First-principles data

[ωB97M-V//r²SCAN+rVV10] chlorine-covered silicon (001) 2×1 surface, reaction GeH4(g) + Cl* → GeH3* + HCl(g) (exchange with a surface group; the two bonds swap partners) at a surface Si atom, 2.36 nm² cell (remark: not checked against measurements): energy barrier measured from the adsorbed state = 1.94 eV, ETS − E(separated reactants) = 1.78 eV, reverse activation barrier measured from the adsorbed final state = 1.26 eV
[optB88-vdW//r²SCAN+rVV10] amorphous Al2O3 film surface with an areal OH density of 7.2/nm², reaction O-H* + AlMe3 → O-AlMe2* + CH4 (AlMe3 = trimethylaluminium), 1.11 nm² cell (remark: r2SCAN+rVV10 missed its lab check on barriers; a lower path may exist; includes a surface proton's move; one patch of a glass that a learned potential made; the slab has a lower form): reaction barrier from the adsorbed state = 0.31 eV
[r²SCAN+rVV10] hydroxylated TiO2 (anatase) (001), 4.7 terminal OH/nm^2, reaction OH* + CF3COOH → O2CCF3* + H2O (surface group's replacement), 1.28 nm² cell (remark: not checked against measurements; a higher saddle may lie on the way; the saddle covers only a later part of the step): energy barrier measured from the adsorbed state = 0.11 eV, ETS − E(separated reactants) = -0.85 eV, reverse activation barrier measured from the adsorbed final state = 0.03 eV, overall energy barrier including desorption (largest rise from any state to a later one) = 0.89 eV
[r²SCAN+rVV10] clean Ru(0001), reaction C2H3O2* + H2O → AcOH + OH* at a full inhibitor layer of acetic acid (bound by AcOH → C2H3O2* + ½ H2; 7.6 per nm²), 1.57 nm² cell (remark: this method missed its lab check on layers' densities and losses; includes a rearrangement of the surface): reaction barrier from the adsorbed state = 1.33 eV
[RPBE//r²SCAN+rVV10] bare (100) face of TiN, reaction C6H6 → C6H5* + H* (by C-H scission, with the H going to the surface's N), 1.16 nm² cell (remark: r2SCAN+rVV10 missed its lab check on barriers; its electronic state is in doubt): reaction barrier from the adsorbed state = 1.27 eV, energy of the transition state with respect to the separated reactants = 1.68 eV
[RPBE//r²SCAN+rVV10] α-AlF3(01-12), six-coordinated site, ligand transfer F* + SiCl4 → Cl* + SiFCl3, which hands Cl to a top Al atom (originally bonded to 6 F), 1.92 nm² cell (remark: r2SCAN+rVV10 missed its lab check on barriers; a higher saddle may lie on the way; the barrier may be largely the molecule's release from another site; the saddle may be that of another motion): energy barrier from the adsorbed state = 0.59 eV, ETS − E_separated reactants = 0.98 eV, reverse reaction barrier with the products still adsorbed = 0.96 eV, overall barrier including desorption (largest rise from any state to a later one) = 0.99 eV
[r²SCAN+rVV10] hydroxylated (-111) surface of monoclinic ZrO2, with 4.5 bridging OH groups per nm², reaction O-H* + Mo(NMe2)4 → O-Mo(NMe2)3* + HNMe2 (Mo(NMe2)4 = tetrakis(dimethylamido)molybdenum), 1.33 nm² cell (remark: this method missed its lab check on barriers; a lower path may exist; includes a rearrangement of the surface; its electronic state is in doubt): reaction barrier from the adsorbed state = 0.69 eV
[rev-vdW-DF2//r²SCAN+rVV10] OH-passivated 4H-SiC(0001) (one Si–OH bond per topmost Si), reaction Ru(tmm)(CO)3 → Ru(tmm)(CO)2* + CO (Ru(tmm)(CO)3 = tricarbonyl(trimethylenemethane)ruthenium), 0.98 nm² cell (remark: r2SCAN+rVV10 missed its lab check on barriers; a higher saddle may lie on the way; on the hexagonally stacked one of this polytype's two terraces): reaction barrier from the adsorbed state = 1.88 eV, energy of the transition state with respect to the separated reactants = 1.49 eV
[HSE06-D3(BJ)//r²SCAN+rVV10] otherwise H-covered Si(001)-2×1, reaction Si3H8(g) → Si2H5* + SiH3* (dissociative adsorption; Si2H5 goes to the Ge atom and SiH3 to the Si atom) at the two atoms of one dimer (bare Si and bare Ge), 2.36 nm² cell (remark: r2SCAN+rVV10 missed its lab check on barriers): energy barrier measured from the adsorbed state = 0.30 eV, ETS − E(separated reactants) = -0.53 eV, barrier for the reverse reaction = 2.26 eV, effective energy barrier (largest climb from any state to any later state on the path) = 0.30 eV
[r²SCAN+rVV10] native copper oxide modeled as Cu2O(100) with 5.6 bridging OH nm⁻², reaction Ru(EtCp)2 → C14H17Ru* + H* (by C-H scission, and then H2O leaves to the gas, taking the surface's OH with it; Ru(EtCp)2 = bis(ethylcyclopentadienyl)ruthenium), 1.43 nm² cell (remark: this method missed its lab check on barriers): reaction barrier from the adsorbed state = 1.62 eV, energy of the transition state with respect to the separated reactants = 0.51 eV
[RPBE//r²SCAN+rVV10] Si-Co-Si trilayer termination of clean CoSi2(111), etch step HF(g) → F (on 1 Si) + H (on 1 Co and 1 Si) (HF breaking its H-F bond), 1.10 nm² cell (remark: not checked against measurements): energy barrier from the adsorbed state = 0.54 eV, ETS − E_separated reactants = 0.45 eV, reverse activation barrier, Ea,rev = 1.64 eV
[ωB97M-V//r²SCAN+rVV10] methylated amorphous SiO2 (a model of SiOCH), with 2.8 Si-CH3 and 1.4 OH per nm², reaction O-H* + AlMe2(OiPr) → O-AlMe(OiPr)* + CH4 (AlMe2(OiPr) = isopropoxodimethylaluminium), 1.45 nm² cell (remark: r2SCAN+rVV10 missed its lab check on barriers; one patch of a glass that a learned potential made; the slab may have a lower form): reaction barrier from the adsorbed state = 0.94 eV, energy of the transition state with respect to the separated reactants = -0.64 eV